Calculated properties

Q: What does transition-state theory on optB88-vdW//r²SCAN+rVV10 give for the reaction O-H* + SiMe2(nOct)(NMe2) → O-SiMe2(nOct)* + HNMe2 (SiMe2(nOct)(NMe2) = (dimethylamino)dimethyl(octyl)silane) on methylated amorphous SiO2 (a model of SiOCH), with 2.8 Si-CH3 and 1.4 OH per nm² (2.90 nm² cell, gas at 10 Pa) (remark: r2SCAN+rVV10 missed its lab check on sticking probabilities; one patch of a glass that a learned potential made; the slab may have a lower form)?
A: The log10(r_net / s⁻¹) per site at 150 °C, competing reactions neglected is 2.6, the log10(r_net / s⁻¹) per site at 250 °C, competing reactions neglected is 1.2, the log10(r_net / s⁻¹) per site at 350 °C, competing reactions neglected is 0.1 and the log10(r_net / s⁻¹) per site at 450 °C, competing reactions neglected is -0.6.

Q: What does transition-state theory on optB88-vdW//r²SCAN+rVV10 give for the reaction N-H* + Ru(cymene)(chd) → N-Ru(cymene)(chd·H)* (Ru(cymene)(chd) = (1,3-cyclohexadiene)(p-cymene)ruthenium) on a-Si3N4 with an areal density of 4.3 per nm² for NH2 and 4.3 per nm² for NH (lateral cell area 1.16 nm², under 10 Pa of gas) (remark: r2SCAN+rVV10 missed its lab check on sticking probabilities; a lower path may exist; crowded by its periodic images; its edge-sharing tetrahedra may be unusually reactive; one patch of a glass that a learned potential made; the product can fall back, so it assumes a further step that takes 1 s; the slab has a lower form)?
A: The log10(r_net / s⁻¹) per site at 150 °C, competing reactions neglected is -9.3, the log10(r_net / s⁻¹) per site at 250 °C, competing reactions neglected is -10.4, the log10(r_net / s⁻¹) per site at 350 °C, competing reactions neglected is -11.1 and the log10(r_net / s⁻¹) per site at 450 °C, competing reactions neglected is -11.6.

Task: estimate the transition-state theory on r²SCAN+rVV10 result for the reaction Ru(EtCp)2 → C14H17Ru* + H* (by C-H scission; Ru(EtCp)2 = bis(ethylcyclopentadienyl)ruthenium) at a full inhibitor layer of hexafluoroacetylacetone (enol) (bound by Hhfac → C5HO2F6* + ½ H2; 2.5 per nm²) on bare Ru(0001) (1.57 nm² cell, gas at 10 Pa) (remark: not checked against measurements; assumes that the H is carried off; the inhibitors move aside, over an unknown barrier; with estimated vibrations).
Answer: log10(r_net / s⁻¹) per site at 150 °C, competing reactions neglected -1.2, log10(r_net / s⁻¹) per site at 250 °C, competing reactions neglected -1.3 and log10(r_net / s⁻¹) per site at 350 °C, competing reactions neglected -1.3

Q: What does transition-state theory on rev-vdW-DF2//r²SCAN+rVV10 give for the reaction [C4H7O]* + Hf(NMe2)4 → NMe2* + [C4H7O]Hf(NMe2)3* (Hf(NMe2)4 = tetrakis(dimethylamido)hafnium) at a full inhibitor layer of butanal (bound by butanal → C4H7O* + ½ H2; 4.0 per nm²) on clean W(110) (lateral cell area 1.48 nm², under 10 Pa of gas) (remark: not checked against measurements; from a constrained structure, not a true saddle; the final products' energy is unknown; with estimated vibrations)?
A: The log10(r_net / s⁻¹) per site at 150 °C, competing reactions neglected is -47.8, the log10(r_net / s⁻¹) per site at 250 °C, competing reactions neglected is -40.0 and the log10(r_net / s⁻¹) per site at 350 °C, competing reactions neglected is -34.6.